DFT results

Crystal & System & Method & Molecular dipole moment [D] & E(HOMO) [eV] & Theoretical ΔE_HOMO-LUMO [eV] & Zero-point vibrational energy [kJ/mol] & Standard-state entropy at 298 K [J/(mol K)] & ω of the strongest IR band (harmonic) [cm-1] \\
\hline
gaseous Ca(dmap)2 & dmap: 1-dimethylamino-2-propoxo & PBE0-D3(BJ) & 4.13 & -5.83 & 5.36 & 898.5 & 603 & 2988 \\